{"compound": "[Hf(C2H3O2)2(OH)2(H2O)2] (solvent: water)", "system": "pentagonal bipyramidal, singlet, ligand bound by 3 carboxyl O; ligand, in any protonation state: acetate", "method": "B3LYP-D4/C-PCM with no outer waters", "O-H bond distance (most positive H) [Å]": 0.971, "zero-point energy (ZPE) [kJ/mol]": 459.4, "coordination number of hafnium": 7}
{"compound": "[Ni(C4H4NO2)(H2O)5]+ in water", "system": "octahedral, triplet, ligand bound by 1 amide N; ligand, in any protonation state: succinimidate", "method": "B3LYP-D4/C-PCM with no outer waters", "O-H bond distance (most positive H) [Å]": 0.971, "zero-point energy (ZPE) [kJ/mol]": 539.3, "coordination number of nickel": 6}
{"compound": "aqueous [Cu(C2H5O7P2)(H2O)4]⁻", "system": "distorted square pyramidal, doublet, ligand bound by 1 phosphoryl O, protonated at alcohol O and phosphoryl O; ligand, in any protonation state: 1-hydroxyethane-1,1-diphosphonate", "method": "B3LYP-D4/C-PCM with no outer waters", "O-H bond distance (most positive H) [Å]": 0.972, "zero-point energy (ZPE) [kJ/mol]": 515.8, "coordination number of copper": 5}
{"compound": "[TiO(CHO2)(OH)(H2O)3] (solvent: water)", "system": "distorted octahedral, singlet, ligand bound by 1 carboxyl O; ligand, in any protonation state: formate", "method": "B3LYP-D4/C-PCM with no outer waters", "O-H bond distance (most positive H) [Å]": 0.972, "zero-point energy (ZPE) [kJ/mol]": 299.0, "coordination number of titanium": 6}
{"compound": "[MnCl(H2O)5]²⁺(aq)", "system": "octahedral, S = 2", "method": "B3LYP-D4/C-PCM with no outer waters", "O-H bond distance (most positive H) [Å]": 0.975, "zero-point energy (ZPE) [kJ/mol]": 328.5, "coordination number of manganese": 6}
{"compound": "aqueous [CuBr(H2O)4]⁺", "system": "square pyramidal, doublet", "method": "B3LYP-D4/C-PCM with no outer waters", "O-H bond distance (most positive H) [Å]": 0.974, "zero-point energy (ZPE) [kJ/mol]": 260.3, "coordination number of copper": 5}
{"compound": "[Ru(C5H10NO2S)(H2O)3]²⁺(aq)", "system": "octahedral, doublet, ligand bound by 1 amine N, 1 carboxyl O and 1 thioether S; ligand, in any protonation state: L-methioninate", "method": "B3LYP-D4/C-PCM with no outer waters", "O-H bond distance (most positive H) [Å]": 0.973, "zero-point energy (ZPE) [kJ/mol]": 620.1, "coordination number of ruthenium": 6}
{"compound": "aqueous species Ge(C2O4)(OH)4²⁻", "system": "octahedral, singlet, ligand bound by 2 carboxyl O; ligand, in any protonation state: oxalate", "method": "B3LYP-D4/C-PCM with no outer waters", "O-H bond distance (most positive H) [Å]": 0.968, "zero-point energy (ZPE) [kJ/mol]": 209.9, "coordination number of germanium": 6}
{"compound": "[SnCl(H2O)3]+ in water", "system": "singlet, see-saw structure", "method": "B3LYP-D4/C-PCM with no outer waters", "O-H bond distance (most positive H) [Å]": 0.974, "zero-point energy (ZPE) [kJ/mol]": 191.4, "coordination number of tin": 4}
{"compound": "[Cu(NH3)(OH)(H2O)3]+ in water", "system": "square pyramidal, doublet", "method": "B3LYP-D4/C-PCM with no outer waters", "O-H bond distance (most positive H) [Å]": 0.972, "zero-point energy (ZPE) [kJ/mol]": 325.3, "coordination number of copper": 5}
{"compound": "[In(C2H8N2)(OH)(H2O)3]²⁺(aq)", "system": "octahedral, singlet, ligand bound by 2 amine N; ligand, in any protonation state: ethylenediamine", "method": "B3LYP-D4/C-PCM with no outer waters", "O-H bond distance (most positive H) [Å]": 0.973, "zero-point energy (ZPE) [kJ/mol]": 526.9, "coordination number of indium": 6}
{"compound": "[CuI(H2O)3] (solvent: water)", "system": "distorted tetrahedral, singlet", "method": "B3LYP-D4/C-PCM with no outer waters", "O-H bond distance (most positive H) [Å]": 0.970, "zero-point energy (ZPE) [kJ/mol]": 186.1, "coordination number of copper": 4}